Calculated properties

According to HSE06, B on Si's site next to S on Si's site in diamond cubic Si (space group Fd-3m) (charge 0, spin 1/2, about C3v symmetry, nucleus: Si with 1 S at 2.33 Å and 3 Si at 2.34 to 2.37 Å, 4.37 Å from the atom with the most spin, mean of 3 alike) (remark: probably depends on the cell's size; the isotropic part lacks core polarization) has a principal ²⁹Si hyperfine value (smallest in size) of 0.15 MHz, a principal ²⁹Si hyperfine value (middle in size) of 0.24 MHz and a principal ²⁹Si hyperfine value (largest in size) of -11.7 MHz.